First-principles data

According to BEEF-vdW, LiZrPtGa (F-43m, no. 216) has a theoretical smallest valence-to-conduction band gap at the same k-point of 1.662 eV. According to PET-OMat-S (machine-learned potential), CdNiF4 (Cmmm, no. 65) has a bulk modulus K of 90 GPa. According to GGA-PBEsol, the (10-10) surface of MgHfAs2 (R-3m) (5.5 Å film) has an avg. NN distance rNN of 2.588 Å, a height difference between the highest and lowest nuclei in the film of 5.280 Å and a minimum distance between any two atoms of 2.511 Å. At the r2SCAN+rVV10 level, the neutral Ti vacancy (VTi) in TiMnRh2 (P4/mmm, no. 123) (32-site supercell) shows a density of electronic states g(E) within roughly 0.4 eV on either side of the Fermi level of 0.380 states/eV per atom, a spin polarization around the Fermi energy of 33.57 %, a total magnetization of the cell of 38.23 μ_B and a largest local spin magnetic moment μ_spin of 4.154 μ_B. At the MS-B86bl level, TaMoC2 (P4/mmm) shows a mean atomic volume of 10.7 A^3/atom. At the r²SCAN level, the (100) facet of Ir3Pt (I4/mmm, no. 139) (5.8 Å thin film) shows an avg. NN distance rNN of 2.660 Å, a height difference between the highest and lowest nuclei in the film of 3.795 Å and a minimum distance between any two atoms of 2.643 Å. At the HSEsol level, cotunnite-type MnF2 (Pnma, no. 62) (remark: not the ground state) shows a largest local spin magnetic moment μ_spin of 4.470 μ_B. As measured, MnF2 (rutile, P42/mnm) has an ordered moment of 5 μB (for Mn). At the rVV10 level, P on the Si site (PSi) in SiCl2 (Pnma, no. 62) (1 of 8 replaced) (remark: doubtful) shows a total magnetization of the cell of 0.238 μ_B and a largest local spin magnetic moment μ_spin of 0.021 μ_B. At the MACE-MPA-0 (machine-learned potential) level, a neutral V vacancy (next to 8 V) in V3Al (Fm-3m) (32-atom cell, V-rich) shows a ΔEf of 1.88 eV. According to r²SCAN, Si substituting for P (site 5 of 6) in GaAl6NP6 (Cm) (1 in 18) has a lattice parameter along the a axis of 16.42 Å, a lattice constant b of 3.721 Å, a cell length c of 9.262 Å, an average of the 4 shortest interatomic distances from the doping site of 2.405 Å and a relative variation of the volume per atom of 0.357 %. At the HSE12s level, the (11-20) surface of CoCuSn2 (P-6m2) (4.0 Å film) shows a theoretical bandgap of 0.00 eV. At the r²SCAN level, a neutral Sc interstitial in Y2Sc2GaN5 (R-3m) (30-atom cell) shows a max. displacement of host atoms of 0.833 Å. According to GGA-PBEsol, the (11-20) surface of In4AlP4Sb (Cm) (4.2 Å film) has an electron affinity of 3.71 eV. At the r²SCAN level, Ba7Au2In2 (C2/m, no. 12) (remark: doubtful: the average over energy may be far from the value at the Fermi level itself, and can even change the other way) shows a density of electronic states g(E) within roughly 0.4 eV on either side of the Fermi level of 0.992 states/eV per atom. At the r2SCAN+D3(BJ) level, In on the Zr site (InZr) in K2NiF4-type Ba2ZrO4 (1 of 5 replaced) shows a total magnetization of the cell of 0.987 μ_B and a largest local spin magnetic moment μ_spin of 0.155 μ_B. At the GGA-PBEsol level, Sr3LaRuZnO8 (Amm2) shows a theoretical bandgap of 0.48 eV. According to evGW0@r2SCAN, GaAlPAs (P3m1, no. 156) has a theoretical smallest valence-to-conduction band gap at the same k-point of 2.219 eV. According to r2SCAN+rVV10, Co on the Cu site (CoCu) in stannite Cu2CdSnSe4 (1 of 8 replaced) has a substitutional energy of 0.69 eV. According to rMS-RPBEl, a (10-10) slab of ordered Ba0.5Sr0.5 (~11 Å thick) has a vacuum work function of 2.33 eV. According to GGA-PBEsol, the (100) facet of NbMoN (P4/nmm, no. 129) (6.1 Å thin film) has a vacuum work function of 3.79 eV. According to HISS, the (010) facet of Ni7Zn3 (C2/m, no. 12) (5.4 Å thin film) (remark: doubtful) has a vacuum work function of 4.06 eV. According to N12, Au4Al (P213, no. 198) (remark: doubtful: it includes the strain energy of another functional's geometry) has a formation enthalpy of -0.19 eV atom⁻¹. At the r²SCAN level, neutral Li in an interstitial position (Li_i) in ordered Cd0.875Zn0.125S (Imm2, no. 44) (32-site supercell) shows a max. displacement of host atoms of 0.954 Å. At the HSE level, TiTaW4 (Cmmm) shows a density of electronic states g(E) within roughly 0.2 eV on either side of the Fermi level of 0.560 states/eV per atom. According to MS-PBEl, V3SeS3 (Cm, no. 8) has a net spin moment of 1.00 μB per atom. According to GGA-PBEsol, Mn3Ru3ZnP4 (P-6m2, no. 187) has a density of electronic states g(E) within roughly 0.4 eV on either side of the Fermi level of 0.722 states/eV per atom, a spin polarization around the Fermi energy of -6.19 % and a largest local spin magnetic moment μ_spin of 1.696 μ_B. According to LDA, Se on the Te site (SeTe) in Sc6IrTe2 (P31m, no. 157) (1 of 12 replaced) has a density of electronic states g(E) within roughly 0.4 eV on either side of the Fermi level of 1.012 states/eV per atom. At the LDA level, Ti substituting for As in a sheet of InAsS3 (1 in 4) (remark: doubtful: it includes the strain energy of another functional's geometry) shows a substitutional energy of -2.65 eV. At the HSE level, a (100) slab of YRu2GeSi (~8 Å thick) shows a theoretical bandgap of 0.00 eV. At the MS-B86bl level, Ag3SF2 (Immm, no. 71) shows a density of electronic states g(E) within roughly 0.2 eV on either side of the Fermi level of 0.295 states/eV per atom. At the r²SCAN level, neutral Se on the Ag site (SeAg) in AgSn2TeSe3 (R-3m, no. 166) (28-site supercell) shows an average outward relaxation of the first-neighbor shell around the defect of -0.124 Å and a max. displacement of host atoms of 0.228 Å. At the r²SCAN level, ThNF (R-3m, no. 166) shows a formation enthalpy of -3.14 eV atom⁻¹.